Computed values

out-diffusion of boron at the Al-terminated (001) surface of θ-CuAl2, 1.4 B atoms/nm², from its most stable site 2.15 to 4.3 Å deep to that up to 2.15 Å deep / RPBE + harmonic transition-state theory on rescaled rev-vdW-DF2 geometries and vibrations (remark: not checked against measurements) / lg(k/s⁻¹) at 200 °C: 7.1 / lg(k/s⁻¹) at 300 °C: 8.1 / lg(k/s⁻¹) at 400 °C: 8.9
B diffusion into the Si-terminated (112) surface of tetragonal MoSi2, 1.2 B atoms/nm², from its most stable site up to 2.15 Å deep to that 2.15 to 4.3 Å deep / RPBE + harmonic transition-state theory on rescaled rev-vdW-DF2 geometries and vibrations (remark: not checked against measurements; a lower route may have been missed) / lg(k/s⁻¹) at 200 °C: -2.5 / lg(k/s⁻¹) at 300 °C: 0.2 / lg(k/s⁻¹) at 400 °C: 2.1
H-free amorphous silicon oxycarbide with 9 at.% C (Si42C10O64 model), reaction Si-C + NH3 → Si-NH2 + H-C of one molecule with one Si-C bond, at one 1.89 Å bond picked as typical, with the attacked Si bonded to 2 O and 2 C, and the leaving C to 4 Si at angles of 84°, 103° and 112° to the bond / transition-state theory on r²SCAN+rVV10 (remark: not checked against measurements; the glass is a bond-switching model; other bonds change too; may be several orders of magnitude too high; includes the molecule's move from another atom, where it may react more easily; no tunnelling or back reaction) / log₁₀ k (k in s⁻¹, from the reactant complex, 25 °C): -35.8
outward diffusion of O at the Si-terminated C54-TiSi2(111) surface, axes a < b < c, 1.5 O atoms/nm², from its most stable site up to 2.15 Å deep to that on the surface / r²SCAN+rVV10 + harmonic transition-state theory on rescaled rev-vdW-DF2 geometries and vibrations (remark: not checked against measurements; the clean surface is partly reconstructed) / lg(k/s⁻¹) at 200 °C: 11.4 / lg(k/s⁻¹) at 300 °C: 11.7 / lg(k/s⁻¹) at 400 °C: 11.9
gas-phase reaction Al(acac)(CH3)2 → Al(CH3C(O)CHC(CH2)O)(CH3) + CH4, acac: acetylacetonate / transition-state theory on PBE0-D3(BJ) with Lindemann falloff (remark: the same calculation in ωB97M-V missed its lab check on main-group rates) / log₁₀ of the unimolecular rate constant k_uni (s⁻¹) at 300 °C in 100 Pa of N2: -7.1
outward diffusion of F at the Al/Sc-terminated Al3Sc(111) surface, 1.1 F atoms/nm², from its most stable site up to 2.15 Å deep to that on the surface / rev-vdW-DF2 + harmonic transition-state theory (remark: not checked against measurements) / lg(k/s⁻¹) at 200 °C: 11.6 / lg(k/s⁻¹) at 300 °C: 11.8 / lg(k/s⁻¹) at 400 °C: 11.9
B penetration into Pt(111), 2.1 B atoms/nm², from its most stable site on the surface to that up to 2.15 Å deep / BEEF-vdW + harmonic transition-state theory on rescaled rev-vdW-DF2 geometries and vibrations (remark: not checked against measurements) / lg(k/s⁻¹) at 200 °C: 13.0 / lg(k/s⁻¹) at 300 °C: 13.1 / lg(k/s⁻¹) at 400 °C: 13.1
BPSG with an atomic ratio B:P:Si = 3:2:14 (modeled as Si28B6P4O75), reaction P-O + H2 → P-H + H-O of one molecule with one P-O bond, at one 1.56 Å bond picked as typical, with the attacked P bonded to 4 O, and the leaving O to 1 P and 1 Si at an angle of 147° to the bond / transition-state theory on r²SCAN+rVV10 (remark: not checked against measurements; the glass is a bond-switching model; may be several orders of magnitude too high; the highest of 2 saddles; the H passes by way of another atom; a higher saddle may lie on the way; no tunnelling or back reaction) / log₁₀ k (k in s⁻¹, from the reactant complex, 25 °C): -30.1 / log10(r/s⁻¹) for the per-bond rate r at 25 °C and an equilibrium gas pressure of 1 bar: -31.8
OSG network (SiCOH) of composition Si30C10O55H30 with a third as many CH3 groups as silicon atoms, reaction Si-O + NH3 → Si-NH2 + H-O of one molecule with one Si-O bond, at one 1.63 Å bond picked for a low product, with the attacked Si bonded to 3 O and 1 C, and the leaving O to 2 Si at an angle of 151° to the bond / transition-state theory on r²SCAN+rVV10 (remark: not checked against measurements; the glass is a bond-switching model; may be several orders of magnitude too high; no tunnelling or back reaction) / log₁₀ k (k in s⁻¹, from the reactant complex, 25 °C): -10.9 / log10(r/s⁻¹) for the per-bond rate r at 25 °C and an equilibrium gas pressure of 1 bar: -14.8
the gas-phase reaction AlH2Br → AlH + HBr / transition-state theory on ωB97M(2)//PBE0-D3(BJ) with Lindemann falloff (remark: the same calculation in ωB97M-V missed its lab check on main-group rates) / log₁₀ of the unimolecular rate constant k_uni (s⁻¹) at 300 °C in 100 Pa of N2: -14.8
the gas-phase reaction Al(C2H5)F2 → AlHF2 + C2H4 / transition-state theory on CCSD(T)//PBE0-D3(BJ) with Lindemann falloff (remark: the same calculation in ωB97M-V missed its lab check on main-group rates) / log₁₀ of the unimolecular rate constant k_uni (s⁻¹) at 300 °C in 100 Pa of N2: -3.3
Hf2Si2O5N2 in the amorphous state, reaction Si-N + H2O → Si-OH + H-N of one molecule with one Si-N bond, at one 1.69 Å bond picked as typical, with the attacked Si bonded to 3 O and 1 N, and the leaving N to 2 Si and 1 Hf at angles of 121° and 139° to the bond / transition-state theory on r²SCAN+rVV10 (remark: not checked against measurements; a learned potential made the glass; other bonds change too; may be several orders of magnitude too high; the search is unsure in glasses with a metal; includes the molecule's move from another atom, where it may react more easily; the attacked bond doesn't fully break; no tunnelling or back reaction) / log₁₀ k (k in s⁻¹, from the reactant complex, 25 °C): -24.6
amorphous SiO2 with one OH group to six Si (modelled as Si36O75H6), reaction Si-OH + NH3 → Si-NH2 + H2O of one molecule with one Si-OH bond, at one 1.62 Å bond picked for a low product, with the attacked Si bonded to 4 O, and the leaving O to 1 H and 1 Si at an angle of 114° to the bond / transition-state theory on r²SCAN+rVV10 (remark: not checked against measurements; the glass is a bond-switching model; other bonds change too; may be several orders of magnitude too high; the highest of 2 saddles; includes the molecule's move from another atom, where it may react more easily; no tunnelling or back reaction) / log₁₀ k (k in s⁻¹, from the reactant complex, 25 °C): -13.7
outward hopping of O atoms at the IrAl(110) surface with Al/Ir termination, 2.0 O atoms/nm², from its most stable site up to 2.15 Å deep to that on the surface / RPBE + harmonic transition-state theory on rescaled rev-vdW-DF2 geometries and vibrations (remark: not checked against measurements) / lg(k/s⁻¹) at 200 °C: 11.7 / lg(k/s⁻¹) at 300 °C: 12.0 / lg(k/s⁻¹) at 400 °C: 12.3
H penetration into Ru(10-10), 1.4 H atoms/nm², from its most stable site up to 2.15 Å deep to that 2.15 to 4.3 Å deep, no tunneling / RPBE + harmonic transition-state theory on rescaled rev-vdW-DF2 geometries and vibrations / lg(k/s⁻¹) at 200 °C: 6.2 / lg(k/s⁻¹) at 300 °C: 7.4 / lg(k/s⁻¹) at 400 °C: 8.2
gas-phase reaction CH3NCHC(CH2)OH → CH3NCHCCH + H2O / transition-state theory on CCSD(T)//PBE0-D3(BJ) with Lindemann falloff (remark: the same calculation in ωB97M-V missed its lab check on main-group rates) / log₁₀ of the unimolecular rate constant k_uni (s⁻¹) at 300 °C in 100 Pa of N2: -17.6
outward carbon transport at the (110)-oriented niobium surface, 1.6 C atoms/nm², from its most stable site up to 2.15 Å deep to that on the surface / r²SCAN+rVV10 + harmonic transition-state theory on rescaled rev-vdW-DF2 geometries and vibrations / lg(k/s⁻¹) at 200 °C: 0.7 / lg(k/s⁻¹) at 300 °C: 2.9 / lg(k/s⁻¹) at 400 °C: 4.4
gas-phase reaction Al(N(CH3)2)2Cl → AlH(N(CH3)2)Cl + CH3NCH2 / transition-state theory on CCSD(T)//PBE0-D3(BJ) with Lindemann falloff (remark: the same calculation in ωB97M-V missed its lab check on main-group rates) / log₁₀ of the unimolecular rate constant k_uni (s⁻¹) at 300 °C in 100 Pa of N2: -3.0
Si40O70 model of amorphous SiOₓ with x = 1.75, reaction Si-O + HF → Si-F + H-O of one molecule with one Si-O bond, at one 1.63 Å bond picked for a low product, with the attacked Si bonded to 4 O, and the leaving O to 2 Si at an angle of 139° to the bond / transition-state theory on r²SCAN+rVV10 (remark: not checked against measurements; the glass is a bond-switching model; may be several orders of magnitude too high; no tunnelling or back reaction) / log₁₀ k (k in s⁻¹, from the reactant complex, 25 °C): -7.3 / log10(r/s⁻¹) for the per-bond rate r at 25 °C and an equilibrium gas pressure of 1 bar: -7.4
the gas-phase reaction SiH3OCH(CH3)2 → CH3C(CH3)O + SiH4 / transition-state theory on ωB97M-V//PBE0-D3(BJ) with Lindemann falloff (remark: this method missed its lab check on main-group rates) / log₁₀ of the unimolecular rate constant k_uni (s⁻¹) at 300 °C in 100 Pa of N2: -13.0
gas-phase reaction Al(C2H5)2(dmap) → AlH(C2H5)(dmap) + C2H4, dmap: 1-dimethylamino-2-propoxide / transition-state theory on ωB97M-V//PBE0-D3(BJ) with Lindemann falloff (remark: this method missed its lab check on main-group rates) / log₁₀ of the unimolecular rate constant k_uni (s⁻¹) at 300 °C in 100 Pa of N2: -5.9
amorphous SiBCN with 8% H (modelled as Si28B24N54C8H10), reaction Si-C + NH3 → Si-NH2 + H-C of one molecule with one Si-C bond, at one 1.88 Å bond picked as typical, with the attacked Si bonded to 3 N and 1 C, and the leaving C to 1 B and 3 Si at angles of 77°, 99° and 115° to the bond / transition-state theory on r²SCAN+rVV10 (remark: not checked against measurements; the glass is a bond-switching model; other bonds change too; this glass's gap and easiest reactions may be those of defects; may be several orders of magnitude too high; the highest of 2 saddles; the H passes by way of another atom; includes the molecule's move from another atom, where it may react more easily; a higher saddle may lie on the way; the search may have missed a lower form; no tunnelling or back reaction) / log₁₀ k (k in s⁻¹, from the reactant complex, 25 °C): -49.2
the gas-phase reaction Hf(CH3)2Cp2 → Hf(CH2)Cp2 + CH4 / transition-state theory on ωB97M(2)//PBE0-D3(BJ) with Lindemann falloff (remark: the same calculation in ωB97M-V missed its lab check on main-group rates) / log₁₀ of the unimolecular rate constant k_uni (s⁻¹) at 300 °C in 100 Pa of N2: -3.7
inward diffusion of O at the Rh(110) surface, 1.6 O atoms/nm², from its most stable site up to 2.15 Å deep to that 2.15 to 4.3 Å deep / rev-vdW-DF2 + harmonic transition-state theory / lg(k/s⁻¹) at 200 °C: -0.7 / lg(k/s⁻¹) at 300 °C: 1.7 / lg(k/s⁻¹) at 400 °C: 3.4
inward diffusion of H at the Si-terminated PtSi(011) surface, axes b < a < c, 1.3 H atoms/nm², from its most stable site up to 2.37 Å deep to that 2.37 to 4.73 Å deep, no tunneling / RPBE + harmonic transition-state theory on rescaled rev-vdW-DF2 geometries and vibrations (remark: not checked against measurements; a host atom moved far off its site; a lower route may have been missed) / lg(k/s⁻¹) at 200 °C: 4.7 / lg(k/s⁻¹) at 300 °C: 6.2 / lg(k/s⁻¹) at 400 °C: 7.2
the gas-phase reaction Mo(CH2CHCH2)4 → Mo(CH2CHCH2)2(CH2CHCH) + CH3CHCH2 / transition-state theory on r²SCAN-D4//PBE0-D3(BJ) with Lindemann falloff (remark: the same calculation in ωB97M-V missed its lab check on main-group rates) / log₁₀ of the unimolecular rate constant k_uni (s⁻¹) at 300 °C in 100 Pa of N2: -6.3
the gas-phase reaction CH3CH(CH3)CHC(CH3)CH3 → Hdmpd + H2, Hdmpd: 2,4-dimethyl-1,3-pentadiene / transition-state theory on CCSD(T)//PBE0-D3(BJ) with Lindemann falloff (remark: the same calculation in ωB97M-V missed its lab check on main-group rates) / log₁₀ of the unimolecular rate constant k_uni (s⁻¹) at 300 °C in 100 Pa of N2: -12.0
CaMgSi2O6 in the amorphous state, reaction Mg-O + H2O → Mg-OH + H-O of one molecule with one Mg-O bond, at one 1.97 Å bond picked as typical, with the attacked Mg bonded to 6 O, and the leaving O to 1 Si, 1 Mg and 1 Ca at angles of 101° and 129° to the bond / transition-state theory on r²SCAN+rVV10 (remark: not checked against measurements; a learned potential made the glass; other bonds change too; may be several orders of magnitude too high; the search is unsure in glasses with a metal; includes the molecule's move from another atom, where it may react more easily; the attacked bond doesn't fully break; no tunnelling or back reaction) / log₁₀ k (k in s⁻¹, from the reactant complex, 25 °C): -9.0
gas-phase reaction CHF3 → CF2 + HF / transition-state theory on ωB97M-V//PBE0-D3(BJ) with Lindemann falloff (remark: this method missed its lab check on main-group rates) / log₁₀ of the unimolecular rate constant k_uni (s⁻¹) at 300 °C in 100 Pa of N2: -14.0
amorphous SiC:H with a hydrogen content of 42 at.% (simulation cell Si40C44H60), reaction Si-H + H2 → Si-H + H2 of one molecule with one Si-H bond, at one 1.48 Å bond picked as typical, with the attacked Si bonded to H at 1.48, C at 1.84, C at 1.88 and C at 1.95 Å, and the leaving H to 1 Si / transition-state theory on r²SCAN+rVV10 (remark: not checked against measurements; the glass is a bond-switching model; other bonds change too; may be several orders of magnitude too high; no tunnelling or back reaction) / log₁₀ k (k in s⁻¹, from the reactant complex, 25 °C): -34.5 / log10(r/s⁻¹) for the per-bond rate r at 25 °C and an equilibrium gas pressure of 1 bar: -41.4
O penetration into Ir(111), the most weakly bound atom of an adsorbed layer of 5.2 O atoms/nm² (3 per cell), with the others left on the surface, from its most stable site on the surface to that up to 2.15 Å deep / r²SCAN+rVV10 + harmonic transition-state theory on rescaled rev-vdW-DF2 geometries and vibrations (remark: not checked against measurements; rough, as the saddle is mainly a motion of other atoms) / lg(k/s⁻¹) at 200 °C: -20.6 / lg(k/s⁻¹) at 300 °C: -14.8 / lg(k/s⁻¹) at 400 °C: -10.7
a-SiCN:H with 39 at.% H (modeled as Si36N22C28H54), reaction Si-C + HCl → Si-Cl + H-C of one molecule with one Si-C bond, at one 1.87 Å bond picked as typical, with the attacked Si bonded to 1 N and 3 C, and the leaving C to 2 H and 2 Si at angles of 105°, 113° and 117° to the bond / transition-state theory on r²SCAN+rVV10 (remark: not checked against measurements; the glass is a bond-switching model; may be several orders of magnitude too high; the highest of 2 saddles; no tunnelling or back reaction) / log₁₀ k (k in s⁻¹, from the reactant complex, 25 °C): -26.3 / log10(r/s⁻¹) for the per-bond rate r at 25 °C and an equilibrium gas pressure of 1 bar: -26.8